Simulation summary

AlYbF5 (C2/c), U: 5, valence: 2 by r2SCAN+U, with Yb²⁺ and U = 5 eV → top of the occupied 4f states (r2SCAN+U) 5.4 eV
GdReH9 (P-6m2), U: 5, valence: 3 by r2SCAN+U, with Gd³⁺ and U = 5 eV → top of the occupied 4f states (r2SCAN+U) -9.7 eV, bottom of the unoccupied 4f states (r2SCAN+U) 2.3 eV